Calculated properties

According to r2SCAN+D4, TiVO4F·H2O in No. 1 has an energy of formation of -2.34 eV per atom.